Simulation summary

* calcium chromium oxide Ca2CrO4 (I4/mmm, No. 139), ↑↓↑↓ spin stacking of (101) planes: r2SCAN net magnetic moment μ 0.00 μB/atom
* intermetallic WCo2Al (Fm-3m, No. 225), using the TaCo2Al cell parameters: PBEsol net magnetic moment μ 0.48 μB/atom